A C atom (in C5H7O2; bonded to H and 2 C) of reacted acetylacetone (enol) (split into C5H7O2 (on Mo) and H (on Mo)) on Mo(110) surface with a 1/2 ML (2×1) oxygen overlayer in threefold sites (coverage 0.89 per nm²) was studied in PBEsol ΔSCF on r2SCAN+rVV10 geometries (remark: not checked against measurements; other products may be lower), where its core-level C 1s binding-energy shift (relative to C bonded to H and 2 C in gaseous Hacac, after adding the adsorbate-free surface's work function) equals -0.81 eV.

Within r2SCAN ΔSCF on r2SCAN+rVV10 geometries, a C atom (bonded to O and Co, and to 3 Ru of the surface; one of 2 alike) of intact adsorbed CoCp(CO)2 on bare Ru(0001) (coverage 0.99 per nm²) (remark: not checked against measurements; at best metastable, as a reacted form is lower) is found to have a C 1s binding energy shift vs. C bound to O and Co in gaseous CpCo(CO)2 (adsorbate-free surface's work function added) of -2.52 eV, an initial-state part of the C 1s shift (relative to C bonded to O and Co in gaseous CoCp(CO)2, after adding the adsorbate-free surface's work function) of 0.82 eV and a final-state (screening) part of the C 1s shift (relative to C bonded to O and Co in gaseous CoCp(CO)2, after adding the adsorbate-free surface's work function) of -3.34 eV.

A C atom (bonded to 4 Si at 1.87 to 1.91 Å; 4.9 Å from the defect's centre; 3.8 Å into the 4H-SiC from the interface at the Si face (0001) of 4H-SiC) at interstitial H (charge -1; 7.1 Å into the 4H-SiC from the interface at the C face (000-1) of 4H-SiC) in a stack of nitrided SiO2 on the polar faces of 4H-SiC was studied in r2SCAN ΔSCF on HSE06 geometries (remark: atoms' shifts narrowly missed their lab check; one small model of the interface), where its C 1s chemical shift relative to the same atom in the absence of the defect equals -0.30 eV.

Within HSE06 ΔSCF on r2SCAN+rVV10 geometries, a C atom (in C2H6AlO3; bonded to 3 H and Al) of the adsorbed product of the step O-AlMe2* + O3 → O-AlMe(CH2-OOOH)* (earlier: AlMe3 monomer binds at O-H and loses Me as CH4) on hydroxylated α-Al₂O₃(0001) slab carrying 15.3 bridging OH groups per square nanometer of surface (coverage 0.73 per nm²) (remark: not checked against measurements; the product may have lower forms) is found to have a ΔBE(C 1s) vs. C bonded to 3 H and Al in AlMe3(g) of -2.03 eV.

Within RPBE ΔSCF on r2SCAN+rVV10 geometries, a C atom (bonded to N, and to 3 Cu of the surface) of intact adsorbed CN on clean Cu(111) surface (coverage 1.14 per nm²) (remark: not checked against measurements) is found to have a C 1s binding energy shift relative to C bonded to 4 H in gas-phase CH₄, with the work function of the adsorbate-free surface added of -2.25 eV.

Within RPBE ΔSCF on r2SCAN+rVV10 geometries, a C atom (in CH3Ga; bonded to 3 H and Ga) of reacted GaMe3 (split into CH3Ga (on Rh) and 2 × CH3 (on Rh)) on clean Rh(111) surface (coverage 1.01 per nm²) (remark: not checked against measurements; other products may be lower) is found to have a chemical shift ΔEb of the C 1s core level, vacuum-referenced by adding the adsorbate-free surface's work function, relative to C bound to 3 H and Ga in an isolated Ga(CH3)3 molecule of -0.74 eV.

A C atom (in C4H10AlO; bonded to 3 H and C; one of 2 alike) of reacted AlMe2(OiPr) (split into C4H10AlO (on Ni and Si) and CH3 (on Si)) on clean (010)-oriented NiSi surface (Pnma convention, b shorter than a and c) (coverage 0.44 per nm²) was studied in PBEsol ΔSCF on r2SCAN+rVV10 geometries (remark: not checked against measurements; the thin slab distorts; the surface is metastable, as it has a lower form; other products may be lower), where its core-level C 1s binding-energy shift (relative to C bonded to 3 H and C in gaseous AlMe2(OiPr), after adding the adsorbate-free surface's work function) equals -0.66 eV.

Within r2SCAN ΔSCF on r2SCAN+rVV10 geometries, a C atom (in C11H22HfN3; bonded to H and 2 C) of reacted HfCp(NMe2)3 (split into C11H22HfN3 (on Al and Ru) and H (on Ru)) on pristine RuAl (110) facet (coverage 1.00 per nm²) (remark: not checked against measurements; other products may be lower) is found to have a core-level C 1s binding-energy shift (relative to C bonded to H, 2 C and Hf in gaseous HfCp(NMe2)3, after adding the adsorbate-free surface's work function) of -1.38 eV, an initial-state part of the C 1s shift (relative to C bonded to H, 2 C and Hf in gaseous HfCp(NMe2)3, after adding the adsorbate-free surface's work function) of 1.32 eV and a final-state (screening) part of the C 1s shift (relative to C bonded to H, 2 C and Hf in gaseous HfCp(NMe2)3, after adding the adsorbate-free surface's work function) of -2.70 eV.